- Nb6NiSn2 [P-62m]: r2SCAN interband contribution to ε_2 at 0.5 eV 79, interband contribution to ε_2 at 0.75 eV 44, interband contribution to ε_2 at 1 eV 43, interband contribution to ε_2 at 1.25 eV 40, interband contribution to ε_2 at 1.5 eV 36, interband contribution to ε_2 at 2 eV 26
- triclinic C9H7BrCuN3O2 [P-1]: r2SCAN+rVV10 single-crystal elastic constant C44 23.9 GPa, single-crystal elastic constant C55 21.0 GPa, single-crystal elastic constant C66 12.0 GPa, single-crystal elastic constant C14 12.4 GPa, single-crystal elastic constant C15 -10.0 GPa, single-crystal elastic constant C16 -5.0 GPa
- monoclinic Y3Rh7Si4 [C2/m]: r2SCAN interband contribution to ε_2 at 0.5 eV 83, interband contribution to ε_2 at 0.75 eV 53, interband contribution to ε_2 at 1 eV 35, interband contribution to ε_2 at 1.25 eV 30, interband contribution to ε_2 at 1.5 eV 28, interband contribution to ε_2 at 2 eV 22
- tetragonal Na2CaF4 [I4_1/amd]: r2SCAN average Bader charge of Na 0.89 e, average Bader charge of Ca 1.68 e, average Bader charge of F -0.87 e
- Cu3ScSe3 [R-3]: r2SCAN bulk modulus B_0 71 GPa
- tetragonal LaSc4Mg5 [P4/mmm]: r2SCAN worst-axis resistivity scaling figure of merit ρ_0 × λ 27.5 ×10⁻¹⁶ Ω m², transport spin polarization 6 %
- trigonal SrMn2Cl6 [P-31m]: r2SCAN+U+rVV10 shifted to the HSE06 gap refractive index n (λ → ∞) 1.75, electronic dielectric constant 3.06, RI at 589 nm 1.77, birefringence in the long-wavelength limit 0.011, birefringence at 589 nm 0.012, V-number 43
- cubic Co7Ni [Fm-3m]: r2SCAN partial DOS of Co 3d states at E_F per eV and Co atom 0.70, partial DOS of Ni 3d states at E_F per eV and Ni atom 0.56
- PdRuTe4 [P21/c]: r2SCAN Te 5p electron count per atom (filled states) 4.0, Te 5p-band center vs. E_F (occupied states) -4.00 eV
- tetragonal LaCoAl4Si2 [P4/mmm]: r2SCAN Fermi-level density of states 0.22 per eV per atom
- hexagonal LuPtIn [P-62m]: r2SCAN E_f -1.09 eV per atom
- monoclinic C5H11NNiO7S [P2_1]: r2SCAN+rVV10 hole mass 13° off the a-axis 5.9 m_0, hole mass along the b-axis 5.9 m_0, effective mass of holes at 13° to the ab-plane normal 16 m_0
- tetragonal Sc2IrCu [P4/mmm]: r2SCAN abs. cross section per particle volume (small sphere in water, 400–700 nm) 23 μm²/μm³, abs. cross section per particle volume (small sphere in water, 700–1350 nm) 6.6 μm²/μm³
- tetragonal Zr6AlSn [P4/mmm]: r2SCAN average Bader charge of Zr 0.49 e, average Bader charge of Al -1.27 e, average Bader charge of Sn -1.65 e
- monoclinic Sc4Sb2AsS [P2/m]: r2SCAN interband contribution to ε_2 at 3 eV 12, interband contribution to ε_2 at 5 eV 8.1
- NaI·2H2O [P-1]: r2SCAN+rVV10 shifted to the HSE06 gap refractive index at 589 nm for light polarized at 6° to b 1.65, index of refraction at 20° to the a-axis for a wavelength of 589 nm 1.68, refractive index at 589 nm nearly normal to the ab plane 1.69